DFT results

bare W(110), reaction HfCl4 → HfCl3* + Cl* at a full inhibitor layer of diethyl disulfide (bound by Et2S2 → 2 C2H5S*; 2.7 per nm²), 1.48 nm² cell by r2SCAN+rVV10 (remark: not checked against measurements; from a constrained structure, not a true saddle; the inhibitors move aside, over an unknown barrier; the top may be a constrained point on the way into the layer) -> transition-state energy referenced to the reactants at infinite separation -0.13 eV, ETS(inhibited) − ETS(uninhibited), each at its best site 2.89 eV
the reaction TiCl4* + AlCl3* → AlCl4* + TiCl3* on Al-terminated γ-TiAl(110) by harmonic transition-state theory on rev-vdW-DF2 (remark: this method missed its lab check on barriers; close to its periodic image, so may depend on the cell's size) -> log10 of the forward rate constant in site⁻¹ s⁻¹ at 200 °C and unit coverages 2.7, log10 of the forward rate constant in site⁻¹ s⁻¹ at 300 °C and unit coverages 4.4, log10 of the forward rate constant in site⁻¹ s⁻¹ at 400 °C and unit coverages 5.6, log10 of the reverse rate constant in s⁻¹ at 300 °C, per site at unit coverages 10.2
low-density amorphous structure of InGaZnO4 at 4.75 grams per cubic centimetre, O atom (of a hydroxyl; neighbours Ga at 1.92 Å (which has 4 O), In at 2.21 Å (5 O); H at 0.992 Å; 0.99 Å from the defect) at interstitial H (charge -1; as a hydroxyl; nearest metals Ga at 2.5 Å, Zn at 2.7 Å, In at 2.8 Å, In at 3.1 Å and In at 3.1 Å) by r2SCAN ΔSCF (remark: a learned potential made the glass; metals trap two of the electrons, and in HSE06 such forms are almost never as stable as charge +1; includes a lasting rearrangement of the glass; without the cell's charged background, about 0.2 eV higher per unit of positive charge) -> O 1s BE shift vs. mean O BE of the defect-free film 1.37 eV
nickel monoaluminide in Pm-3m, No. 221, unsupported (110) film with a thickness of 0.4 nm, made, 2-atomic-layer film with current flowing along [1-10] at 300 K by PBEsol on rescaled r2SCAN geometries (remark: not checked against measurements) -> ballistic conductance per unit width at E − EF = -0.2 eV 7.37 G₀/nm, ballistic conductance per unit width at E − EF = -0.1 eV 7.66 G₀/nm, ballistic conductance per unit width at E − EF = +0.1 eV 7.04 G₀/nm, ballistic conductance per unit width at E − EF = +0.2 eV 6.43 G₀/nm